Calculated properties

low-cristobalite SiO<sub>2</sub>(101) carrying 4.9 single (Q³) SiOH groups per 100 Å², reaction O-AlCl2* + N2H4 → O-AlCl(NHNH2)* + HCl (co-reactant's ligand exchange; following O-H* + AlCl3 → O-AlCl2* + HCl; the grafted Al is bonded to one O and one OH of the surface), calculated in a cell of 1.63 square nanometers
functional: RPBE//r2SCAN+rVV10
remark: not checked against measurements; includes a rearrangement of the surface
E<sub>ads</sub> before reaction (negative = bound): -0.87 eV

β-Ga<sub>2</sub>O<sub>3</sub> (010) surface without adsorbates, Si atom (bonded to 2 N and 2 C) of intact adsorbed SiMe2(NMe2)2, at a coverage of 0.73/nm²
functional: HSE06 ΔSCF on r2SCAN+rVV10 geometries
remark: its lab check passed, but had no case like this; the surface is metastable, as it has a lower form; at best metastable, as a reacted form is lower
Si 2p3/2 BE (vs. E<sub>vac</sub> of the adsorbate-free surface, one-point calibration to experiment): 108.13 eV

monoclinic hafnium oxide (space group P2<sub>1</sub>/c, monoclinic), silicon substituting for hafnium paired with the copper interstitial (Si<sub>Hf</sub>–Cu<sub>i</sub>), charge -1, atom: O with 1 Si at 1.69 Å and 2 Hf at 2.09 to 2.15 Å, 1.7 Å from the defect
functional: r2SCAN meta-GGA
ground-state Bader charge of O: -1.49 e
Bader charge difference Δq of O (defective minus pristine crystal): -0.19 e

Zr in place of one Si atom 3.0 Å below the Co/Si-terminated CoSi(100) surface
functional: RPBE on rescaled rev-vdW-DF2 geometries
remark: the same calculation in rev-vdW-DF2 missed its lab check on pure metals
E<sub>segr</sub> from a like site at 4.4 Å depth to this site (negative if exothermic): -0.16 eV

the reaction Rh(acac)3(g) + 9 N2H4(g) → Rh(s) + 6 CO(g) + 21/2 H2(g) + 9 N2(g) + 9 CH4(g), acac: acetylacetonate
functional: r2SCAN+rVV10//rev-vdW-DF2
remark: this method missed its lab check, putting depositions too far uphill
reaction energy from total electronic energies: -0.76 eV
ΔG at 200 °C with each gas at 1 bar: -20.90 eV
ΔG at 300 °C with each gas at 1 bar: -24.26 eV
ΔG at 400 °C with each gas at 1 bar: -27.64 eV

amorphous Si3N4 with 4.3 F and 4.3 NH per nm², etch step (*N)SiF3 + Cl(g) → *N• + SiClF3(g) (Cl• breaking the last Si-N back bond, from the Si side; once the site has reacted with 2 HF), initial bond lengths at one Si site: Si–F 1.57, 1.58, 1.58 Å, Si–N 1.67 Å, cell area 1.16 nm²
functional: RPBE//r2SCAN+rVV10
remark: not checked against measurements; its edge-sharing tetrahedra may be unusually reactive; one patch of a glass that a learned potential made; one site of one small amorphous model; the product is barely a minimum; the surface is metastable, as it has a lower form; without the halogen atom's spin-orbit coupling
reaction energy from the separated reactants to the adsorbed products, before desorption: -0.10 eV

rhombohedral LaAlO3 (space group R-3c), interstitial W
functional: DD-RSH-CAM
remark: a lower state may be missing; spin-orbit coupling matters here, and is left out; less sure for a partly filled d or f shell; r2SCAN misplaces the host's 4f levels; a charge may not be stable; the host's gap may be too wide; this method missed its lab check
charge-state transition level (0/1+) referenced to the VBM: 5.23 eV
charge-state transition level (0/1+) under the CBM: 1.19 eV
charge-state transition level (1-/0) referenced to the VBM: 5.45 eV
charge-state transition level (1-/0) under the CBM: 0.97 eV
charge-state transition level (2-/1-) referenced to the VBM: 6.41 eV
charge-state transition level (2-/1-) under the CBM: 0.01 eV

otherwise clean Ge(001)-2x1 strained in plane by −1.5%, reaction SiH2Cl* → SiHCl* + H* (decomposition of an adsorbed fragment; the group's H moves to a surface Ge atom that is three or more bonds from its site, and its Si atom bonds to a surface Ge atom that is two bonds from its site) at the two atoms of one dimer (Ge-SiH2Cl and Ge-Cl), cell cross-section 2.48 nm² parallel to the surface
functional: rev-vdW-DF2//r2SCAN+rVV10
remark: not checked against measurements; the reference surface relaxed to a lower form; the surface rearranged as it relaxed
reaction energy to the product, at the best site found: -0.06 eV

thermal ALD of Ni2Al3 on Al-terminated Ni2Al3(10-11) from Ni(iPr-dad)2, then Al(CH3)3, then H2, doses: 10 Pa for 2 s then 100 Pa for 10 s then 100 Pa for 10 s, with 5 s purges, iPr-dad: 1,4-diisopropyl-1,4-diazabutadiene
functional: a mean-field microkinetic model on RPBE//rev-vdW-DF2 (worse than guessing on published processes)
remark: this model missed its lab check; the precursor already loosens a ligand as it lands; the model has no sink for the precursor's carbon, so any that stays limits growth; saturation is unsure, as dense layers rebuild the surface; no growth of Ni2Al3; that may be false, as this functional puts deposition too far uphill
net Al gain per ALD cycle at a substrate temperature of 100 °C: 0.00 atoms/nm²
net Ni gain per ALD cycle at a substrate temperature of 100 °C: 0.00 atoms/nm²

perovskite SrHfO<sub>3</sub> with 2 substitutional Bi_Sr and 1 V_Sr in 8 formula units, lowest-energy configuration found, zero stress, space group Pm, pseudocubic axes a ≤ b ≤ c, single-domain response at 0 K and constant strain
functional: DFT-LDA
remark: the same calculation in r2SCAN+rVV10 missed its lab check; the cell is polar, so this may be a frozen ferroelectric's response
orientationally averaged static dielectric constant: 34.8
static ε<sub>r</sub> (E ∥ a): 40.9
static dielectric constant along b: 28.9
c-axis static dielectric constant: 34.6

Ta<sub>5</sub>N<sub>6</sub> (tantalum nitride) (space group P6<sub>3</sub>/mcm, hexagonal), hafnium interstitial (Hf<sub>i</sub>)
functional: RPBE on r2SCAN geometries
remark: not checked against measurements; it pushes an atom of Ta off its site
heat of solution of Hf from bulk hafnium: 0.20 eV

Si-terminated CoSi<sub>2</sub>(111)/Ru(0001) coincidence interface containing interstitial F, 1 solute per 0.86 nm², 7:13 surface unit cell match, twist angle 5.2°, Ru strain 2% and 2%
functional: DFT (PBEsol)
remark: the same calculation in r2SCAN missed its lab check; an idealized interface, with no sites tried inside the Ru; the conductor would break within itself first
change in Griffith work of interfacial separation per solute atom (Rice-Wang, negative if embrittling), solute on the ruthenium fracture surface: -2.14 eV

titanium nitride (space group Fm-3m, cubic), C<sub>i</sub> migration, resting state: C_N + kicked-out N
functional: RPBE + harmonic transition-state theory on rescaled r2SCAN geometries and vibrations
remark: not checked against measurements; a lower path may have been missed; most of the impurity would be trapped at vacancies, so a measured diffusivity would be lower
common logarithm of the diffusion constant in m² s⁻¹ at 100 °C: -29.9
common logarithm of the diffusion constant in m² s⁻¹ at 400 °C: -19.7
common logarithm of the diffusion constant in m² s⁻¹ at 800 °C: -15.0
activation energy for diffusion from the Arrhenius slope at 400 °C: 1.69 eV
log₁₀[D₀/(m² s⁻¹)] at 400 °C: -7.0

silicon interstitial close to the SiO<sub>2</sub>/Si<sub>3</sub>N<sub>4</sub> interface, in a-Si<sub>3</sub>N<sub>4</sub> 2.4 Å from interface 1, nearest neighbours 2 N + 1 O + 1 Si when q = +2, 2 N + 1 Si when q = -2
functional: HSE06 hybrid DFT
remark: one site in one model; the defect moves or rebonds away from this site; its depth differs with its charge
total spin magnetisation in charge state -2: 0.00 Bohr magnetons
minimum bond length at the Si atom (Si–N bond), charge state -2: 1.823 Å
q<sub>IAO</sub>(Si), charge state -2: 0.34 e

amorphous InGaZnO<sub>4</sub> with 6.9 OH/nm², band of the Mo-Cl stretch of Cl bonded to Mo (mixed with the In-O stretch of OH bonded to Ga and In; one mode per cell) at the reacting site before the step O-H* + O-MoO2Cl* → (O)2MoO2* + HCl (earlier: MoO2Cl2 binds at O-H and loses Cl as HCl), cell covering 1.2 square nanometres
functional: r2SCAN+rVV10
remark: one small patch, and a learned potential made the glass; less sure, as it couples to atoms that were held
participation of the named motion in the band: 39 %

Zn at the Σ7 (0001) twist boundary in hexagonal close-packed Ru, one segregated atom for every 1.33 nm² of boundary
functional: RPBE
remark: only its sign in r2SCAN was checked against measurements
Rice-Wang strengthening energy per solute atom (positive = strengthening, negative = embrittling), solute in its most stable site on either fracture surface: -0.70 eV

bare (100)-oriented copper surface, O atom (in C5MoO5; bonded to C; one of 5 alike) of reacted Mo(CO)6 (split into C5MoO5 (on Cu) and CO (on Cu)), at a coverage of 0.99/nm²
functional: r2SCAN ΔSCF on r2SCAN+rVV10 geometries
remark: its lab check passed, but had no case like this; other products may be lower
BE(O 1s) relative to the Fermi edge with single-line experimental calibration: 532.14 eV

P on Si's site with added H near the interface of nitrided SiO2 on 4H-SiC(11-20), 2.2 Å into the 4H-SiC from interface 1
functional: HISS
remark: one site in one model; its depth differs with its charge; not checked against measurements
passivation energy (negative if exothermic) relative to molecular H<sub>2</sub>, for E<sub>F</sub> at the 4H-SiC mid-gap: 0.49 eV

initially adsorbate-free Al(111) slab with O added at an areal density of 3.6 nm⁻², recoil ejection of Al from the surface, Al kicked along the outward surface normal with 6.779 eV, bonded by 6 Al-Al and 2 Al-O bonds, 0.61 Å beneath the topmost atom, 0.83 nm² supercell, T = 0 K, single trajectory
functional: r2SCAN molecular dynamics
maximum restoring force F<sub>max</sub> on Al: 2.15 eV/Å
displacement of Al along the outward surface normal at the maximum restoring force: 2.06 Å
polar ejection angle θ as the Al clears the surface: 27 deg
lateral translational energy of Al upon detachment from the surface: 0.11 eV
E<sub>k</sub>(slab) when the Al gets clear of the surface: 0.55 eV
displacement of the most displaced slab atom as the aluminum atom clears the surface: 0.87 Å

4H-silicon carbide, technetium substituting for silicon (Tc<sub>Si</sub>), 4H polytype, charge +1, spin 1, on the quasi-cubic site of Si, about C3v symmetry, nucleus: Si with 4 C at 1.88 to 1.90 Å, 3.15 Å from the atom with the most spin, mean of 9 alike
functional: r2SCAN on HSE06 geometries
remark: the isotropic part lacks core polarization
A<sub>iso</sub>(²⁹Si): -21.6 MHz
anisotropic ²⁹Si hyperfine constant b (A∥ = a + 2b): -2.05 MHz

monoclinic ZrO2 (space group P21/c), La on Zr's site next to Ta on Zr's site, charge -1, spin 1/2, about C1 symmetry, nucleus: Zr with 7 O at 2.05 to 2.27 Å, 3.41 Å from the atom with the most spin
functional: PBEsol on HSE06 geometries
remark: not checked against measurements
⁹¹Zr quadrupole coupling constant C<sub>Q</sub>: -22.5 MHz

gaseous Mo(CH3O)3Cl
functional: ωB97M-V//ωB97X-D3(BJ)
remark: the singlet is spin-contaminated, so the true gap may be twice this
singlet–triplet gap (E<sub>S</sub> − E<sub>T</sub>): 37.6 kJ mol⁻¹

SiH<sub>3</sub> on Si-terminated tetragonal MoSi<sub>2</sub>(112) in the presence of preadsorbed bromine (6.5 × 10¹⁴ atoms/cm²), 1.24 nm² of surface per periodic cell
functional: rev-vdW-DF2
remark: the surface itself rearranges; the layer rearranges into a higher form than its reference, and a lower one may exist; the layer has a lower arrangement that the search missed
Bader net charge Q<sub>ads</sub>: 0.16 e
ΔWF on adsorption: -0.27 eV
highest-frequency harmonic mode of the adsorbate: 2179 cm⁻¹

glassy La<sub>2</sub>Si<sub>2</sub>O<sub>7</sub>, reaction La-O + H2 → La-H + H-O of one molecule with one La-O bond, reaction at one typical 2.43 Å bond, where the attacked La has 8 O ligands and the departing O binds 1 Si and 2 La at 108° and 157° to that bond
functional: r2SCAN+rVV10
remark: not checked against measurements; a learned potential made the glass; the search is unsure in glasses with a metal
energy of the molecular precursor state relative to the gas-phase molecule plus the empty glass: 0.23 eV